First-principles data

According to PBE, triclinic Cd3ZnK4O6 (space group P1, #1) (remark: doubtful: it includes the strain energy of another functional's geometry) has a ΔH_mix relative to K2Cd2O3 (P21/c) and K2Zn2O3 (P21/c) of 2.161 meV/atom.